ZrTa2AlC2 [P63/mmc] | GGA-PBEsol | D(E) averaged from about 0.4 eV below to about 0.4 eV above E_F: 0.276 states/eV per atom | isotropic shear modulus μ (Hill approximation): 142.8 GPa | polycrystalline Young's modulus (Hill): 349.0 GPa | c11: 388.9 GPa | c12: 117.3 GPa | c13: 129.2 GPa
Sc2CSb [P63/mmc] | HSE | lowest zone-center optical phonon frequency (negative if imaginary): 60.04 1/cm
ilmenite LiNbO3, sheared by +4.5% between the [1-100] and [11-20] axes | SCAN | calculated E_g: 4.26 eV [expt.: unstrained LiNbO3 (R3c): band gap 4.0 eV (approximate value)]
ordered Sr0.5Ba0.5O2 [C2/m] | RPA@r2SCAN | ΔE_f: -2.14 eV per atom
Al2AsSb [I-42d] | r²SCAN (remark: without LO-TO splitting) | ω_max(Γ): 367 1/cm
Ga2AlInAs3Sb [Cm], under biaxial strain of +2% in the (100) plane, other dimensions fixed | HSEsol+SOC | calculated E_g: 0.63 eV
La3YPd4O10 [Pm] | r²SCAN | average high-frequency dielectric constant: 6.575 | direction-averaged n(0): 2.564
W3V2C5 [P-6m2] | SevenNet-0 (machine-learned potential) | isotropic shear modulus μ (Hill approximation): 117.6 GPa | polycrystalline Young's modulus (Hill): 313.6 GPa | c11: 431.4 GPa | c12: 243.4 GPa | c13: 199.4 GPa | c33: 708.0 GPa